Crystal	Space group	Case	Functional	HSE06-BTE ⟨κ_l⟩ at 600 K [W m-1 K-1]	Phonon thermal conductivity κ_ph in the direction where it is lowest, from the Boltzmann equation with HSE06 at 600 K [W m-1 K-1]	κ_ph anisotropy ratio (max/min, 600 K, HSE06-BTE)	HSE06 mean relative line width of the phonon modes at 600 K from the Peierls-Boltzmann equation [%]	off-diagonal share of the lattice thermal conductivity at 600 K in an HSE06 BTE calculation [%]
iridium antimonide (IrSb₂)	No. 14	temperature: 600	Boltzmann equation in the hybrid HSE06	10.51	9.17	1.24	0.50	1.06